First-principles data

According to r2SCAN + Kubo-Greenwood on PBEsol geometries, randomly placed Al atoms on Zr sites in Al3Zr [I4/mmm] (D023 structure, 12.0 per 100 lattice sites, or 48% of the Zr sites, atoms at rest, averaged over directions) (remark: not checked against measurements) has an electrical resistivity in the T → 0 limit of 76.3 uOhm cm and a specific residual resistivity of the defects ρ_0/c of 6.3 μΩ cm per % of sites.
According to r2SCAN + Kubo-Greenwood on PBEsol geometries, randomly distributed substitutional Al on Cu sites in Al2 Cu1 [No. 140] (concentration 36% on the copper sublattice, 11.9 per 100 sites overall, frozen ions, orientationally averaged) (remark: not checked against measurements; the extrapolation to zero broadening is over 20% unsure) has an electrical resistivity in the T → 0 limit of 10.8 uOhm cm and a specific residual resistivity of the defects ρ_0/c of 0.91 μΩ cm per % of sites.
According to r2SCAN + Kubo-Greenwood on PBEsol geometries, a random distribution of rhodium vacancies in Rh1 Si1 [No. 62] (concentration 6% on the rhodium sublattice, 3.0 per 100 sites overall, frozen ions, orientationally averaged) (remark: not checked against measurements; the host has few or slow carriers, so it may be off severalfold) has an electrical resistivity in the T → 0 limit of 235 uOhm cm and a specific residual resistivity of the defects ρ_0/c of 78 μΩ cm per % of sites.
According to PBEsol + Kubo-Greenwood, randomly distributed C interstitials in Mo [No. 229] (6.0 defects per 100 lattice sites, static lattice, directionally averaged) (remark: not checked against measurements) has an electrical resistivity in the T → 0 limit of 33.1 uOhm cm and a specific residual resistivity of the defects ρ_0/c of 5.5 μΩ cm per % of sites.
At the r2SCAN + Kubo-Greenwood on PBEsol geometries level, randomly distributed substitutional Al on Ti sites in Al3 Ti1 [No. 139] (DO22 structure, 3.1 defects/100 lattice sites = 12% of Ti positions, stationary atoms, avg. over all directions) (remark: not checked against measurements) shows an electrical resistivity in the T → 0 limit of 78.6 uOhm cm and a specific residual resistivity of the defects ρ_0/c of 25 μΩ cm per % of sites.
At the PBEsol + Kubo-Greenwood level, randomly placed interstitial O atoms in Ru2Al3 [I4/mmm] (3.0 per 100 lattice sites, atoms at rest, averaged over directions) (remark: not checked against measurements; the extrapolation to zero broadening is over 20% unsure) shows an electrical resistivity in the T → 0 limit of 51.6 uOhm cm and a specific residual resistivity of the defects ρ_0/c of 17 μΩ cm per % of sites.
According to PBEsol + Kubo-Greenwood, randomly placed Al atoms on Ta sites in TaN [Fm-3m] (5.8 per 100 lattice sites, or 12% of the Ta sites, atoms at rest, averaged over directions) (remark: not checked against measurements; may be somewhat high, as the method gives the perfect crystal a resistivity too; the perfect host distorts too; part may come from the host's own distortion) has an electrical resistivity in the T → 0 limit of 74.9 uOhm cm and a specific residual resistivity of the defects ρ_0/c of 13 μΩ cm per % of sites.
At the LDA + Kubo-Greenwood on PBEsol geometries level, a random distribution of tungsten vacancies in N1 W2 [No. 141] (concentration 9% on the tungsten sublattice, 6.2 per 100 sites overall, frozen ions, orientationally averaged) (remark: not checked against measurements) shows an electrical resistivity in the T → 0 limit of 130 uOhm cm and a specific residual resistivity of the defects ρ_0/c of 21 μΩ cm per % of sites.
According to r2SCAN + Kubo-Greenwood on PBEsol geometries, randomly distributed substitutional Si on Ti sites in C1 Ti1 [No. 225] (concentration 12% on the titanium sublattice, 5.8 per 100 sites overall, frozen ions, orientationally averaged) (remark: not checked against measurements; over 15% unsure, as the sampled cells differ; the extrapolation to zero broadening is over 20% unsure; the cells have too few levels near the Fermi level for a sure extrapolation; may be somewhat high, as the method gives the perfect crystal a resistivity too; functionals differ widely on it) has an electrical resistivity in the T → 0 limit of 20.7 uOhm cm and a specific residual resistivity of the defects ρ_0/c of 3.6 μΩ cm per % of sites.
At the LDA + Kubo-Greenwood on PBEsol geometries level, anti-site disordering in Al1 Rh1 [No. 221] (direction-averaged, atomic motion neglected, long-range order 0.00, ordered limit 1, random limit 0) (remark: not checked against measurements; the lattice partly rebuilt itself on relaxing; a cell changed shape, which a film might not allow; not fully relaxed) shows an electrical resistivity in the T → 0 limit of 165 uOhm cm.
According to LDA + Kubo-Greenwood on PBEsol geometries, anti-site disordering in Al3 Nb1 [No. 139] (D0₂₂-type, degree of long-range order 0.75 on a scale from 0 (random) to 1 (ordered), no phonons, directionally averaged) (remark: not checked against measurements; may be somewhat high, as the method gives the perfect crystal a resistivity too; the host has few or slow carriers, so it may be off severalfold) has an electrical resistivity in the T → 0 limit of 232 uOhm cm.
At the PBEsol + Kubo-Greenwood level, amorphous Mo72N18O10 (melt-quenched, atoms at rest) (remark: the same calculation in r2SCAN missed its lab check on glasses; a learned potential made the glass) shows a resistivity at 0 K of 148 uOhm cm.